Calculated properties

At the DFT-r2SCAN level, the tin silicide SnSi₃ in No. 156 (pressurized to 1 GPa) shows a volume of 23.3 A^3/atom.
At the DFT-PBE level, Pb₅Ga₃ intermetallic in No. 47 (remark: doubtful: it includes the strain energy of another functional's geometry) shows a ΔHf of 0.07 eV per atom.
According to DFT-PBEsol, the niobium vanadium nitride Nb₂VN₃ in No. 12 (under biaxial strain of +2% in the (001) plane) has a near-Fermi-level density of states (DOS, window half-width ≈ 0.4 eV) of 0.311 states/eV per atom, an E(ε) − E(0) of 15.51 meV per atom and an average in-plane stress (tensile positive) of 12.45 GPa.
At the DFT-PBEsol level, GaP in R-3m (+3.6% biaxial strain in the (0001) plane, other dimensions held) shows a ⟨dNN⟩ of 2.328 Å, a distance from phosphorus to the closest atom in its first coordination shell of 2.221 Å and a longest P–neighbour distance in the first coordination sphere of 2.435 Å.
According to DFT (LDA), the lead hafnium niobium oxide Pb₂HfNbO₆ in No. 123 (-2% [100] uniaxial strain) has a near-Fermi-level density of states (DOS, window half-width ≈ 0.2 eV) of 0.343 states/eV per atom, an E(ε) − E(0) of 5.997 meV per atom and a σ (uniaxial, tension positive) of -7.357 GPa.
At the rSCAN level, NiTiGe half-Heusler (remark: without LO-TO splitting) shows an ω_max(Γ) of 288 cm-1.
At the DFT-PBEsol level, the indium aluminum antimonide In₂AlSb₃ in No. 20 shows a Voigt–Reuss–Hill shear modulus of 23.36 GPa, a Young's modulus E in the Hill approximation of 59.98 GPa, a VRH Poisson's ratio of 0.284, an empirically estimated Vickers hardness of 3.527 GPa and a longitudinal sound velocity vl (polycrystalline) of 3.830 km s⁻¹.
At the SevenNet-l3i5 (machine-learned potential) level, the scandium indium nitride Sc₅InN₆ in No. 12 shows a Voigt–Reuss–Hill shear modulus of 117.6 GPa and a Young's modulus E in the Hill approximation of 292.3 GPa.
At the DFT-PBEsol level, a sheet of MoVS3Te (-2.4% biaxial strain in its plane) shows a near-Fermi-level density of states (DOS, window half-width ≈ 0.2 eV) of 0.736 states/eV per atom, a maximum spin magnetic moment on a single atom of 0.000 Bohr magnetons, an E(ε) − E(0) of 10.90 meV per atom and an average in-plane stress (tensile positive) of -2.343 N/m.
At the DFT-PBEsol level, cubic Laves phase Co₂Nb shows a near-Fermi-level density of states (DOS, window half-width ≈ 0.2 eV) of 1.564 states/eV per atom.
At the DFT (LDA) level, BiVO₄ (bismuth vanadate) in No. 125 shows a theoretical Eg (direct) of 1.305 eV.
At the revPBE+D3(BJ) level, AgF₂H in No. 166 (remark: doubtful) shows a hole conductivity effective mass (directional harmonic mean) of 4.816 m_0.
According to WC, Mn in Im-3m (at 6 GPa) (remark: doubtful) has a maximum spin magnetic moment on a single atom of 0.580 Bohr magnetons. As measured, Mn (α-Mn, I-43m) at ambient pressure has an ordered moment of 1.78 μB (for Mn, second of four inequivalent Mn sites).
At the DFT-PBE level, Ga2O3 in R-3 (on the lattice of Al2O3) shows a bulk modulus K of 288 GPa. In experiments on unstrained Ga2O3 (β, C2/m), the bulk modulus is 185 GPa (Voigt average from measured single-crystal stiffnesses).
According to DFT-PBEsol, SnGeSi2Se8 in Pmmm has a volume of 23.2 A^3/atom.
According to MACE-MPA-0 (machine-learned potential), the palladium chromium ruthenium phosphide PdCr₂RuP₄ in No. 164 (remark: without LO-TO splitting) has an ω_max(Γ) of 306 cm-1.